an O vacancy with added 2 F near the interface of amorphous Al2O3 on amorphous InGaZn4O7, 0.2 Å into the amorphous InGaZn4O7 from interface 2 | DFT-HSE06 (remark: one site in one model; not checked against measurements) | E_b (positive = bound) vs. 2 isolated interstitial F atoms 7.0 Å into a-InGaZn₄O₇, E_F at the CBM of a-InGaZn₄O₇ 1.52 eV